Calculated properties

Compound  Space group  System  Functional  Remark  Result
ZrTi2C3  Immm, #71  +3.6% shear strain between [100] and [001]  DFT (LDA)  -  density of states within about 0.2 eV of the Fermi level 0.155 states/eV per atom
TiTa2W6  P-31m, #162  -  SevenNet-0 (machine-learned potential)  -  elastic constant C44 38.50 GPa; Poisson's ratio (Hill average) 0.417; longitudinal speed of sound in a polycrystal 4.471 km/s; transverse speed of sound in a polycrystal 1.689 km/s; elastic Debye temperature 223.5 K
minrecordite CaZnC2O6  -  -  DFT-r2SCAN  -  hole mass (harmonic mean over directions) 2.288 m_e
La2AlGaO6  R-3  -  QSGW  -  onset of strong absorption (10 per μm) 7.412 eV; reflectance at 589 nm 10.63 %; refractive index at 589 nm 1.968; extinction coefficient at 589 nm 0.000; refractive index at 193 nm 2.306; extinction coefficient at 193 nm 0.000
C14 TiCr2  -  -0.75% biaxial strain in the (10-10) plane  DFT-HSE06  -  calculated band gap 0.00 eV
Hg2Zn4SeTe5  P3m1, #156  -  DFT-r2SCAN  -  volume 29.8 Å³ per atom
R-Nb2O5  -  +1% biaxial strain in the (010) plane  TASK  -  hole mass (harmonic mean over directions) 2.025 m_e
CsTaBr6  C2/m, #12  -  DFT (LDA)  doubtful: it includes the strain energy of another functional's geometry  formation energy -1.44 eV per atom
Ta2W3Ti2  R-3m, #166  -  DFT-PBEsol  -  bulk modulus 220 GPa
Ta15Ru  Pm-3m, #221  at 2.5 GPa  DFT-PBEsol  -  volume 17.2 Å³ per atom
C6H10Cl4N4Sn  P-1, #2  at 2 GPa  HSE06+D3  -  calculated smallest direct gap 2.397 eV
Sc4RuCu2Zn  R-3m, #166  -  MACE-MPA-0 (machine-learned potential)  -  elastic constant C44 44.18 GPa; Poisson's ratio (Hill average) 0.281; longitudinal speed of sound in a polycrystal 5.181 km/s; transverse speed of sound in a polycrystal 2.859 km/s; elastic Debye temperature 365.8 K